Computed values

Q: What does r²SCAN give for WAlO₄ [P2₁/c]?
A: The density of electronic states g(E) within roughly 0.4 eV on either side of the Fermi level is 0.466 states/eV per atom, the Hill shear modulus is 112.3 GPa, the Young's modulus E in the Hill approximation is 292.4 GPa, the relative energy vs. the C2/m polymorph is 144.3 meV atom⁻¹, the Poisson's ratio (Voigt–Reuss–Hill average) is 0.302 and the polycrystalline P-wave velocity is 7.265 km/s.

Task: estimate the BLYP result for BaAgSn [C2].
Answer: density of electronic states g(E) within roughly 0.4 eV on either side of the Fermi level 0.372 states/eV per atom

Task: estimate the r2SCAN+rVV10 result for MgAu₄Sn [F4̄3m].
Answer: density of electronic states g(E) within roughly 0.4 eV on either side of the Fermi level 0.324 states/eV per atom

Task: estimate the r2SCAN+SOC result for ordered ZrNbSi₀.₂₅Ge₀.₇₅ [I4mm].
Answer: density of electronic states g(E) within roughly 0.4 eV on either side of the Fermi level 0.453 states/eV per atom

Task: estimate the optPBE-vdW result for HfFe2Pd9 [P-3m1] (remark: not the ground state).
Answer: density of electronic states g(E) within roughly 0.4 eV on either side of the Fermi level 0.922 states/eV per atom, spin polarisation of the electronic states near the Fermi level -41.50 %, maximum local spin moment 3.309 Bohr magnetons and FePd₃–HfPd₃ mixing energy (Pm3̄m endmembers as reference) 8.592 meV atom⁻¹

Q: What does PBEsol give for Ta₄Nb₄NiPd₃ [I4mm] (6 GPa)?
A: The density of electronic states g(E) within roughly 0.4 eV on either side of the Fermi level is 0.752 states/eV per atom.

Q: What does HSE06 give for Ta₄Au [I4/m]?
A: The density of electronic states g(E) within roughly 0.4 eV on either side of the Fermi level is 0.663 states/eV per atom.

Task: estimate the r2SCAN+rVV10+SOC result for ordered Mg₀.₂₅Cd₀.₇₅PtIn [P4̄3m].
Answer: density of electronic states g(E) within roughly 0.4 eV on either side of the Fermi level 0.409 states/eV per atom and MgPtIn–CdPtIn mixing energy (F4̄3m endmembers as reference) -2.101 meV atom⁻¹

Q: What does LDA give for Mg3Cu3S4Te2 [P3m1]?
A: The density of electronic states g(E) within roughly 0.4 eV on either side of the Fermi level is 0.583 states/eV per atom.

Task: estimate the r2SCAN+SOC result for Au₂InSn₂Sb [P4̄m2].
Answer: density of electronic states g(E) within roughly 0.4 eV on either side of the Fermi level 0.400 states/eV per atom

Task: estimate the r2SCAN-L result for Au3SnBi2 [Fmmm].
Answer: density of electronic states g(E) within roughly 0.4 eV on either side of the Fermi level 0.463 states/eV per atom

Task: estimate the PBEsol result for ordered Fe₂Ga₂Si₀.₅Ge₀.₅ [C2/m] (remark: not the ground state).
Answer: density of electronic states g(E) within roughly 0.4 eV on either side of the Fermi level 0.923 states/eV per atom, spin polarisation of the electronic states near the Fermi level -46.77 %, Hill shear modulus 65.38 GPa, Young's modulus E in the Hill approximation 166.2 GPa, Γ-point frequency of the computational cell's topmost phonon branch 376.6 cm^-1 and maximum local spin moment 1.248 Bohr magnetons